{"compound": "Co₂Rh (1 0 1)", "space_group": "C2/m", "method": "r2SCAN meta-GGA", "work function [eV]": 4.85}
{"compound": "VPt8", "space_group": "I4/mmm", "system": "(411) surface", "method": "DFT (PBEsol)", "work function [eV]": 5.44}